At the r²SCAN level, F$_{14}$Hg$_7$OSb$_2$ (space group P1, No. 1) shows a formation energy from the elements of -1.8 eV per atom.

At the vdW-DF3-opt2 level, BaCa$_5$F$_6$I$_6$ (space group Pmm2, No. 25) shows a formation energy from the elements of -2.9 eV per atom.

At the GGA-PBE level, VTc4FeGe2 (space group P4/mmm) shows a crystal density of 9.71 g/cm³, an energy relative to competing phases of 10 meV/atom, a cohesive energy (E$_{coh}$) of 5.85 eV per atom and a DOS(E$_F$) of 0.68 per eV per atom.

According to PBEsol, fully quasi-harmonic, B$_2$Nb (space group R-3m, No. 166) has a direction-averaged CLTE (PBEsol, full QHA, T = 300 K) of 4.8 ppm/K. Measurements on B2Nb (P6/mmm) find a linear thermal expansion coefficient of 8 10⁻⁶/K (300 to 1300 K).

According to DD-r2SCANH with spin-orbit coupling, Br$_6$CsPb$_2$Rb (space group I-42m, No. 121) has a calculated bandgap energy of 2.3 eV.

At the r2SCAN+D4 level, Br$_2$CdSb$_2$ (space group P-3m1, No. 164) shows a crystal density of 5.24 g/cm³ and an energy relative to competing phases of 35 meV/atom.

According to a constant relaxation time in r2SCAN with spin-orbit coupling, ordered ZrBr$_{0.5}$Cl$_{0.5}$ (space group R3m, No. 160) (temperature: 900) has a Seebeck coefficient α (no doping, 900 K) of -40 μV/K.

According to r²SCAN, maleevite (B$_2$BaO$_8$Si$_2$) has a high-frequency dielectric constant of 2.74, a lowest optical phonon frequency ω$_{opt}$(Γ) of 76 1/cm and a wavenumber of the highest vibrational mode at the Brillouin zone center with TO–LO splitting of 1218 1/cm.

According to GGA-PBEsol, perovskite-type NbO$_3$Rb (space group Amm2, No. 38) has a calculated bandgap energy of 2.2 eV.

According to r²SCAN, CaN$_2$Ta (space group Fd-3m, No. 227) has a smallest principal plasma frequency ħω_p of 4.27 eV, a solar absorptivity of a planar surface of 50 %, a daylight transmittance at a film thickness of 200 nm of 2 % and an intermediate-to-maximum principal plasma frequency ratio of 1.

According to r²SCAN, LiO$_2$Ti (space group I4$_1$/amd, No. 141) has a width of the transparency window above the lowest plasmon of 2.32 eV, a photon-energy span of the hyperbolic band of 0.61 eV, a C* value in CIELAB colour space of 63, a lightness in CIE L*a*b* colour space of 78, a redness (a*) of 3 and a CIELAB b* of 63.

According to r²SCAN, ordered Hf$_{0.5}$Zr$_{0.5}$O$_2$ (space group Pm, No. 6) has a magnetization M of 0.0 μ_B/atom.

According to r2SCAN+rVV10, NaNb$_2$S$_4$ (space group Pmm2, No. 25) has a width of the transparency window above the lowest plasmon of 1.01 eV, a photon-energy span of the hyperbolic band of 0.58 eV, a C* value in CIELAB colour space of 7, a lightness in CIE L*a*b* colour space of 62, a redness (a*) of -2 and a CIELAB b* of -7.

At the r²SCAN level, BaSr3Cu8O16 (space group Cmmm) shows a magnetization M of 0.0 μ_B/atom.

At the r2SCAN+rVV10, from the optical spectrum level, Li2BaBi2 (space group P4/nmm) shows a Drude plasma frequency of 4.40 eV.

According to r2SCAN+rVV10, Y2SnC (space group P63/mmc) has a V/N of 22 Å³ per atom.